Relaxed structures from a DFT study of Al(CH3CH(CH2)CH3)(iPr-amd) adsorbed on Al-terminated NiAl(100)

They can include metastable forms and reference structures, such as a clean host or a free molecule. Learned potentials proposed many of the starting structures, and made any amorphous part.

A slab (Al73C12H26N2Ni54), relaxed in rev-vdW-DF2 with the first 72 atoms held:
167
Lattice="12.2214 0 0 0 12.2214 0 0 0 27.5" pbc="T T F"
Al 2.037 0 6
Al 6.111 0 6
Al 10.184 0 6
Al 0 2.037 6
Al 4.074 2.037 6
Al 8.148 2.037 6
Al 2.037 4.074 6
Al 6.111 4.074 6
Al 10.184 4.074 6
Al 0 6.111 6
Al 4.074 6.111 6
Al 8.148 6.111 6
Al 2.037 8.148 6
Al 6.111 8.148 6
Al 10.184 8.148 6
Al 0 10.184 6
Al 4.074 10.184 6
Al 8.148 10.184 6
Ni 0 0 7.44
Ni 4.074 0 7.44
Ni 8.148 0 7.44
Ni 2.037 2.037 7.44
Ni 6.111 2.037 7.44
Ni 10.184 2.037 7.44
Ni 0 4.074 7.44
Ni 4.074 4.074 7.44
Ni 8.148 4.074 7.44
Ni 2.037 6.111 7.44
Ni 6.111 6.111 7.44
Ni 10.184 6.111 7.44
Ni 0 8.148 7.44
Ni 4.074 8.148 7.44
Ni 8.148 8.148 7.44
Ni 2.037 10.184 7.44
Ni 6.111 10.184 7.44
Ni 10.184 10.184 7.44
Al 2.037 0 8.881
Al 6.111 0 8.881
Al 10.184 0 8.881
Al 0 2.037 8.881
Al 4.074 2.037 8.881
Al 8.148 2.037 8.881
Al 2.037 4.074 8.881
Al 6.111 4.074 8.881
Al 10.184 4.074 8.881
Al 0 6.111 8.881
Al 4.074 6.111 8.881
Al 8.148 6.111 8.881
Al 2.037 8.148 8.881
Al 6.111 8.148 8.881
Al 10.184 8.148 8.881
Al 0 10.184 8.881
Al 4.074 10.184 8.881
Al 8.148 10.184 8.881
Ni 0 0 10.321
Ni 4.074 0 10.321
Ni 8.148 0 10.321
Ni 2.037 2.037 10.321
Ni 6.111 2.037 10.321
Ni 10.184 2.037 10.321
Ni 0 4.074 10.321
Ni 4.074 4.074 10.321
Ni 8.148 4.074 10.321
Ni 2.037 6.111 10.321
Ni 6.111 6.111 10.321
Ni 10.184 6.111 10.321
Ni 0 8.148 10.321
Ni 4.074 8.148 10.321
Ni 8.148 8.148 10.321
Ni 2.037 10.184 10.321
Ni 6.111 10.184 10.321
Ni 10.184 10.184 10.321
Al 6.105 8.156 11.748
Al 2.02 0.004 11.786
Al 10.198 0.01 11.78
Al 4.062 2.027 11.768
Al 8.161 2.04 11.779
Al 12.215 2.024 11.784
Al 2.044 4.072 11.79
Al 6.131 4.073 11.767
Al 10.181 4.073 11.784
Al 4.062 6.119 11.77
Al 8.162 6.109 11.777
Al 12.217 6.124 11.783
Al 2.022 8.144 11.783
Al 10.197 8.14 11.776
Al 4.077 10.181 11.759
Al 8.144 10.184 11.759
Al 12.22 10.186 11.806
Al 6.105 12.216 11.75
Ni 6.111 2.013 13.229
Ni 0.004 4.075 13.209
Ni 4.127 4.073 13.198
Ni 6.109 6.142 13.204
Ni 4.11 8.168 13.218
Ni 8.096 8.174 13.191
Ni 2.062 10.18 13.205
Ni 10.169 10.189 13.232
Ni 4.109 12.188 13.207
Ni 8.1 12.199 13.179
Ni 1.972 2.034 13.276
Ni 10.23 2.069 13.305
Ni 8.156 4.071 13.273
Ni 1.985 6.115 13.263
Ni 10.232 6.08 13.299
Ni 6.101 10.184 13.263
Ni 12.212 0.081 13.417
Ni 12.219 8.079 13.407
Al 10.111 8.15 14.548
Al 6.115 0.001 14.64
Al 10.104 0.001 14.567
Al 4.069 2.014 14.574
Al 8.135 2.005 14.604
Al 2.179 4.079 14.632
Al 6.114 4.086 14.618
Al 4.08 6.12 14.604
Al 8.131 6.139 14.595
Al 6.114 8.141 14.642
Al 2.095 8.152 14.607
Al 0.015 10.188 14.614
Al 4.065 10.183 14.65
Al 8.137 10.19 14.639
Al 2.095 12.209 14.603
Al 10.143 4.078 14.689
Al 12.212 2.164 14.796
Al 12.216 5.992 14.785
C 10.962 4.08 16.586
N 11.93 2.847 16.668
N 11.917 5.325 16.661
H 10.782 0.15 17.038
Al 1.23 4.093 16.963
H 10.767 8.059 16.977
H 0.887 0.294 17.107
H 0.859 7.879 17.107
H 4.099 2.987 17.427
H 9.234 3.214 17.538
H 9.612 6.793 17.455
H 9.661 1.39 17.642
H 9.26 4.958 17.58
C 9.901 4.074 17.675
C 10.566 7.262 17.719
C 10.635 0.921 17.816
H 1.799 1.636 17.84
C 11.821 1.893 17.83
C 11.755 6.297 17.8
C 0.875 1.046 17.914
H 1.728 6.566 17.935
C 0.799 7.152 17.934
H 3.681 5.373 18.069
H 5.454 3.672 18.35
C 4.392 3.387 18.414
H 10.288 4.044 18.709
H 11.646 5.702 18.723
H 10.439 7.771 18.689
H 10.59 0.388 18.779
H 11.757 2.502 18.75
C 2.02 4.172 18.806
C 3.512 4.571 18.819
H 0.901 0.499 18.87
H 0.764 7.728 18.872
H 4.301 2.567 19.148
H 1.91 3.214 19.345
H 1.439 4.9 19.401
C 3.946 5.122 20.18
H 5.01 5.409 20.178
H 3.354 6.008 20.457
H 3.8 4.362 20.966

A slab (Al73C12H26N2Ni54), relaxed in rev-vdW-DF2 with the first 72 atoms held:
167
Lattice="12.2214 0 0 0 12.2214 0 0 0 27.5" pbc="T T F"
Al 2.037 0 6
Al 6.111 0 6
Al 10.184 0 6
Al 0 2.037 6
Al 4.074 2.037 6
Al 8.148 2.037 6
Al 2.037 4.074 6
Al 6.111 4.074 6
Al 10.184 4.074 6
Al 0 6.111 6
Al 4.074 6.111 6
Al 8.148 6.111 6
Al 2.037 8.148 6
Al 6.111 8.148 6
Al 10.184 8.148 6
Al 0 10.184 6
Al 4.074 10.184 6
Al 8.148 10.184 6
Ni 0 0 7.44
Ni 4.074 0 7.44
Ni 8.148 0 7.44
Ni 2.037 2.037 7.44
Ni 6.111 2.037 7.44
Ni 10.184 2.037 7.44
Ni 0 4.074 7.44
Ni 4.074 4.074 7.44
Ni 8.148 4.074 7.44
Ni 2.037 6.111 7.44
Ni 6.111 6.111 7.44
Ni 10.184 6.111 7.44
Ni 0 8.148 7.44
Ni 4.074 8.148 7.44
Ni 8.148 8.148 7.44
Ni 2.037 10.184 7.44
Ni 6.111 10.184 7.44
Ni 10.184 10.184 7.44
Al 2.037 0 8.881
Al 6.111 0 8.881
Al 10.184 0 8.881
Al 0 2.037 8.881
Al 4.074 2.037 8.881
Al 8.148 2.037 8.881
Al 2.037 4.074 8.881
Al 6.111 4.074 8.881
Al 10.184 4.074 8.881
Al 0 6.111 8.881
Al 4.074 6.111 8.881
Al 8.148 6.111 8.881
Al 2.037 8.148 8.881
Al 6.111 8.148 8.881
Al 10.184 8.148 8.881
Al 0 10.184 8.881
Al 4.074 10.184 8.881
Al 8.148 10.184 8.881
Ni 0 0 10.321
Ni 4.074 0 10.321
Ni 8.148 0 10.321
Ni 2.037 2.037 10.321
Ni 6.111 2.037 10.321
Ni 10.184 2.037 10.321
Ni 0 4.074 10.321
Ni 4.074 4.074 10.321
Ni 8.148 4.074 10.321
Ni 2.037 6.111 10.321
Ni 6.111 6.111 10.321
Ni 10.184 6.111 10.321
Ni 0 8.148 10.321
Ni 4.074 8.148 10.321
Ni 8.148 8.148 10.321
Ni 2.037 10.184 10.321
Ni 6.111 10.184 10.321
Ni 10.184 10.184 10.321
Al 12.214 2.036 11.748
Al 8.152 2.028 11.751
Al 4.071 2.057 11.771
Al 2.038 4.09 11.776
Al 6.106 4.086 11.778
Al 10.183 4.066 11.753
Al 0.011 6.129 11.792
Al 4.074 6.108 11.78
Al 8.141 6.123 11.778
Al 2.023 8.144 11.782
Al 6.128 8.141 11.783
Al 10.185 8.145 11.805
Al 0.002 10.169 11.785
Al 4.076 10.195 11.788
Al 8.149 10.166 11.791
Al 2.029 12.213 11.771
Al 6.119 12.207 11.765
Al 10.183 12.219 11.763
Ni 8.173 0.029 13.218
Ni 12.2 0.044 13.198
Ni 4.071 0.052 13.207
Ni 2.003 2.044 13.229
Ni 6.134 2.028 13.222
Ni 8.173 4.023 13.184
Ni 12.194 4.038 13.175
Ni 10.193 6.082 13.211
Ni 4.079 8.157 13.196
Ni 10.19 10.194 13.23
Ni 10.181 2.027 13.263
Ni 4.06 4.085 13.281
Ni 2.054 6.164 13.292
Ni 6.095 6.158 13.3
Ni 2.033 10.128 13.263
Ni 6.122 10.118 13.274
Ni 0.077 8.145 13.418
Ni 8.074 8.138 13.417
Al 2.021 0.002 14.601
Al 4.067 2.047 14.622
Al 8.144 2.041 14.639
Al 12.217 2.045 14.633
Al 1.988 4.079 14.604
Al 6.14 4.057 14.587
Al 10.189 4.067 14.636
Al 8.16 6.029 14.565
Al 12.215 6.039 14.632
Al 4.075 6.095 14.639
Al 10.185 8.132 14.609
Al 8.159 10.234 14.62
Al 0.005 10.261 14.6
Al 4.073 10.305 14.618
Al 6.124 12.21 14.566
Al 10.189 12.213 14.648
Al 2.17 8.136 14.801
Al 5.996 8.135 14.812
C 4.083 6.867 16.551
N 2.85 7.806 16.703
N 5.299 7.834 16.686
H 0.209 8.547 16.735
Al 4.033 9.366 16.956
H 4.794 4.907 17.139
H 7.949 6.63 17.078
H 7.766 9.039 17.196
H 5.85 11.935 17.399
H 3.099 5.195 17.483
C 4.09 5.673 17.502
H 1.369 6.503 17.476
H 3.377 0.003 17.564
H 6.662 5.519 17.605
C 0.708 8.519 17.715
C 7.156 6.469 17.832
C 1.824 7.475 17.752
C 6.212 7.673 17.87
H 1.086 9.528 17.942
C 7.059 8.935 18.037
H 5.438 1.28 18.126
H 6.456 9.851 18.092
C 5.384 0.191 18.281
H 4.346 5.89 18.549
H 12.159 8.266 18.459
C 3.943 11.944 18.478
C 3.852 10.415 18.653
H 7.664 6.368 18.805
H 5.571 7.579 18.768
H 7.655 8.869 18.961
H 2.848 10.169 19.044
C 2.371 7.373 19.199
H 6.003 12.161 19.16
H 3.368 7.824 19.297
H 4.553 10.09 19.446
H 3.341 1.559 19.507
H 2.436 6.334 19.543
C 3.3 0.467 19.653
H 2.244 0.18 19.773
H 1.712 7.911 19.894
H 3.822 0.23 20.595

A slab (Al73C12H26N2Ni54), relaxed in rev-vdW-DF2 with the first 72 atoms held:
167
Lattice="12.2214 0 0 0 12.2214 0 0 0 27.5" pbc="T T F"
Al 2.037 0 6
Al 6.111 0 6
Al 10.184 0 6
Al 0 2.037 6
Al 4.074 2.037 6
Al 8.148 2.037 6
Al 2.037 4.074 6
Al 6.111 4.074 6
Al 10.184 4.074 6
Al 0 6.111 6
Al 4.074 6.111 6
Al 8.148 6.111 6
Al 2.037 8.148 6
Al 6.111 8.148 6
Al 10.184 8.148 6
Al 0 10.184 6
Al 4.074 10.184 6
Al 8.148 10.184 6
Ni 0 0 7.44
Ni 4.074 0 7.44
Ni 8.148 0 7.44
Ni 2.037 2.037 7.44
Ni 6.111 2.037 7.44
Ni 10.184 2.037 7.44
Ni 0 4.074 7.44
Ni 4.074 4.074 7.44
Ni 8.148 4.074 7.44
Ni 2.037 6.111 7.44
Ni 6.111 6.111 7.44
Ni 10.184 6.111 7.44
Ni 0 8.148 7.44
Ni 4.074 8.148 7.44
Ni 8.148 8.148 7.44
Ni 2.037 10.184 7.44
Ni 6.111 10.184 7.44
Ni 10.184 10.184 7.44
Al 2.037 0 8.881
Al 6.111 0 8.881
Al 10.184 0 8.881
Al 0 2.037 8.881
Al 4.074 2.037 8.881
Al 8.148 2.037 8.881
Al 2.037 4.074 8.881
Al 6.111 4.074 8.881
Al 10.184 4.074 8.881
Al 0 6.111 8.881
Al 4.074 6.111 8.881
Al 8.148 6.111 8.881
Al 2.037 8.148 8.881
Al 6.111 8.148 8.881
Al 10.184 8.148 8.881
Al 0 10.184 8.881
Al 4.074 10.184 8.881
Al 8.148 10.184 8.881
Ni 0 0 10.321
Ni 4.074 0 10.321
Ni 8.148 0 10.321
Ni 2.037 2.037 10.321
Ni 6.111 2.037 10.321
Ni 10.184 2.037 10.321
Ni 0 4.074 10.321
Ni 4.074 4.074 10.321
Ni 8.148 4.074 10.321
Ni 2.037 6.111 10.321
Ni 6.111 6.111 10.321
Ni 10.184 6.111 10.321
Ni 0 8.148 10.321
Ni 4.074 8.148 10.321
Ni 8.148 8.148 10.321
Ni 2.037 10.184 10.321
Ni 6.111 10.184 10.321
Ni 10.184 10.184 10.321
Al 6.115 0.001 11.75
Al 10.175 12.214 11.748
Al 2.041 0.018 11.77
Al 0.002 2.05 11.775
Al 4.072 2.05 11.777
Al 8.149 2.028 11.754
Al 2.037 4.072 11.778
Al 6.098 4.094 11.792
Al 10.189 4.085 11.777
Al 4.088 6.105 11.782
Al 8.145 6.108 11.806
Al 12.204 6.107 11.783
Al 6.109 8.13 11.786
Al 10.186 8.13 11.787
Al 2.037 8.159 11.79
Al 4.083 10.176 11.769
Al 8.154 10.182 11.761
Al 12.217 10.169 11.771
Ni 6.134 2.007 13.169
Ni 10.153 1.979 13.197
Ni 8.134 4.044 13.208
Ni 2.03 6.123 13.197
Ni 8.152 8.156 13.23
Ni 2.04 10.234 13.216
Ni 6.147 10.231 13.188
Ni 10.172 10.213 13.213
Ni 12.189 12.212 13.198
Ni 4.099 0.007 13.251
Ni 2.049 2.049 13.277
Ni 0.016 4.122 13.289
Ni 4.057 4.122 13.294
Ni 4.076 8.077 13.271
Ni 12.216 8.094 13.271
Ni 8.153 12.212 13.268
Ni 6.024 6.103 13.428
Ni 10.251 6.108 13.414
Al 2.019 0.013 14.61
Al 6.117 0.009 14.632
Al 4.12 2.043 14.607
Al 8.135 2.032 14.638
Al 12.19 2.02 14.58
Al 6.117 4 14.641
Al 10.171 3.997 14.557
Al 2.031 4.054 14.634
Al 8.142 6.092 14.611
Al 6.115 8.225 14.591
Al 10.183 8.204 14.616
Al 2.036 8.273 14.635
Al 4.106 10.175 14.569
Al 8.149 10.176 14.646
Al 12.213 10.187 14.61
Al 10.195 12.216 14.642
Al 0.111 6.096 14.798
Al 3.929 6.092 14.805
C 2.016 4.819 16.547
N 0.798 5.785 16.667
N 3.248 5.76 16.71
H 5.775 6.724 16.736
Al 2.065 7.313 16.968
H 1.298 2.862 17.131
H 10.388 4.545 17.051
H 10.476 6.919 17.154
H 3.173 10.303 17.325
H 4.819 4.523 17.433
H 2.991 3.153 17.494
C 1.998 3.629 17.5
H 11.671 3.47 17.657
C 4.299 5.454 17.742
C 5.326 6.586 17.733
C 11.163 4.425 17.831
C 12.095 5.64 17.844
H 0.759 9.812 17.84
H 11.798 7.83 17.923
C 11.224 6.894 17.965
H 4.874 7.541 18.046
H 2.343 11.681 18.085
C 2.683 10.646 18.253
H 6.151 6.353 18.422
H 1.727 3.853 18.542
C 1.526 9.725 18.64
C 2.011 8.261 18.731
H 10.632 4.361 18.794
H 0.505 5.577 18.751
H 10.673 6.879 18.918
H 3.449 10.659 19.048
C 3.793 5.274 19.192
H 3.008 8.249 19.209
H 3.573 4.231 19.44
H 2.892 5.873 19.384
H 1.358 7.69 19.418
H 4.565 5.62 19.894
C 0.875 10.198 19.943
H 0.529 11.241 19.864
H 0.007 9.572 20.204
H 1.594 10.139 20.777
